Computed values

- ordered HgSnSe₁.₅Te₀.₅ (Amm2, No. 38): HSE06 calculated energy gap 0.00 eV
- NaAcPb₂S₄ (Cmme, No. 67): r2SCANh calculated energy gap 2.06 eV
- La8O8Te3S (P4/mmm): HSE06 calculated energy gap 2.92 eV
- 1T''-VTe2 (C2/m), +3.6% shear strain between [100] and [010]: PBEsol+DMFT calculated energy gap 0.00 eV
- PdAg₂Se (Cmcm, No. 63), same cell size and shape as PdAg₂S: HSE06 calculated energy gap 0.00 eV
- Sr₂RuS₄ (I4/mmm, No. 139), at 2 GPa: HSE06 calculated energy gap 0.00 eV
- Ag3Al5 (Cm), +1% biaxial strain in the (001) plane: GGA-PBEsol calculated energy gap 0.00 eV
- rock-salt YN (Fm-3m, No. 225), -0.75% [001] uniaxial strain: HSE06 calculated energy gap 1.03 eV [expt.: unstrained YN (Fm-3m): band gap 1.5 eV]
- VCu₂ (Immm, No. 71): HSE06 calculated energy gap 0.00 eV
- MgY2HfO6 (R-3): HSE06 calculated energy gap 6.25 eV
- Ag₆AsPS₆ (R3, No. 146), at 1 GPa: HSE06@PBE calculated energy gap 1.86 eV
- Cd₅HgO₆ (C2/m, No. 12), biaxially strained by -0.8% in the (001) plane: optB88-vdW calculated energy gap 0.00 eV